Calculated properties

bismuth selenide, ultrathin sheet, +1.6% biaxial strain in its plane; PBEsol; ionization energy: 5.68 eV